DFT (r2SCAN) predicts that Ru₅₀Ta₅₀, amorphous phase (nonmagnetic calculation) (remark: a learned potential made the glass) has a Bader charge of ruthenium, averaged over all Ru atoms of -1.00 e and a Bader charge of tantalum, averaged over all Ta atoms of 1.00 e. DFT (r2SCAN) predicts that a random hcp Ru0.917Ti0.083 alloy has a mean QTAIM (Bader) charge of Ru of -0.13 e and a mean QTAIM (Bader) charge of Ti of 1.44 e.